trigonal ordered Hf0.5Ti1.5SiC3 [#156], +1.5% biaxial strain parallel to (0001) / r²SCAN (remark: doubtful) / total (electronic + ionic) dielectric constant: 21.0
ScAuS2 [R-3m] / PET-MAD-S 1.6 (machine-learned potential) / elastic stiffness coefficient c44: 4.08 GPa / Poisson's ratio (Voigt–Reuss–Hill average): 0.382
cubic MgTe [#225] / r²SCAN+rVV10 / E − E(R3m): 41.82 meV per atom
tetragonal YTi2TaO8 [#119] / r²SCAN / frequency of the lowest Γ-point optical mode (negative values denote imaginary frequencies): 105.3 1/cm / average high-frequency dielectric constant: 4.797 / directionally averaged long-wavelength refractive index: 2.190 / linear birefringence (e-ray index minus o-ray index): 0.206
tetragonal ordered Mg0.2Hg0.8Te [#119] / PBEsol / frequency of the lowest Γ-point optical mode (negative values denote imaginary frequencies): 19.37 1/cm
orthorhombic Ba3CaSbTe2Cl [#71] / PET-MAD-S 1.6 (machine-learned potential) / E_f: -1.96 eV atom⁻¹
monoclinic C3FN [#11] / rVV10 / cell volume per atom: 14.6 Å3/atom
tetragonal AgCuZnSiSe4 [#82] / PBEsol / reciprocal of the direction-averaged inverse hole effective mass: 0.240 m₀
cubic ZnPd2Cu [#225], +0.8% biaxial strain parallel to (110) / HSE06 / computed E_gap: 0.00 eV
In5AlN3As3 [P3m1] / PBEsol / frequency of the lowest Γ-point optical mode (negative values denote imaginary frequencies): 26.61 1/cm
monoclinic Lu3Cu2AgO6 [#12] / PBEsol / cell volume per atom: 14.7 Å3/atom
trigonal HfSSe [#156], -2% biaxial strain parallel to (0001) / PET-OMAD-S+D3(BJ) (machine-learned potential) / cell volume per atom: 20.7 Å3/atom
tetragonal Rb2CdF2Cl2 [#139], at 1.5 GPa / DD-RSH-CAM+SOC / computed E_gap: 8.06 eV
rhombohedral Cu3SbTeS3 [#160] / PBEsol / longitudinal wave speed cL in a polycrystal: 4.094 km/s / transverse acoustic velocity vT in polycrystalline form: 1.765 km/s / ΘD (elastic): 215.9 K
trigonal AlBNP [#156] / SCAN / cell volume per atom: 11.4 Å3/atom
monoclinic AsS2 [#12] / r²SCAN+D3(BJ) / crystallographic density Dx: 3.590 g cm⁻³ / average nearest-neighbor distance: 2.183 Å / unit cell dimension a: 14.65 Å / b lattice parameter: 3.683 Å / cell parameter along the c axis: 11.41 Å / conventional unit-cell parameter β: 123.3 deg